A (10-10)-oriented surface of Mg3Y2Au4 (P-3m1, #164) (film 4.1 angstroms in thickness) was studied in HSE06, where its work function equals 3.09 eV.
Within r²SCAN+SOC, a (10-10)-oriented surface of TaAl (P63/mmc, #194) (film 12.6 angstroms in thickness) is found to have a work function of 4.42 eV.